Computed values

ZnTi6N4 (Cmcm) by r2SCAN+rVV10 -> net spin moment 0.00 μ_B/atom
Ge₂As₂O₇ (C2/c) by HSE -> net spin moment 0.00 μ_B/atom
Pd₄Se (P-42₁c) by r²SCAN -> net spin moment 0.00 μ_B/atom
CsLi2BS3 (Pnma) by r2SCAN+rVV10 -> net spin moment 0.00 μ_B/atom
Bi₂Cs₃Cl₆F₃ (P-3m1) by HSE -> net spin moment 0.00 μ_B/atom
Zr3As (P42/n) by r2SCAN+rVV10 -> net spin moment 0.00 μ_B/atom
WCa₃O₆ (P2₁/c) by HSEsol -> net spin moment 0.00 μ_B/atom
InO (Pbca) by HSE -> net spin moment 0.00 μ_B/atom
V₃Ni₃Li₄Sb₂O₁₆ (Cm) by r2SCAN+U (remark: the magnetic order is undecided) -> net spin moment 0.04 μ_B/atom
Ba3Sc2WO9 (P-3m1) by r²SCAN -> net spin moment 0.00 μ_B/atom
Sm2SiO5 (P21/c) by r²SCAN (remark: 4f moments left out) -> net spin moment 0.00 μ_B/atom
AlMnDy (Imma) by r²SCAN (remark: 4f moments left out) -> net spin moment 0.00 μ_B/atom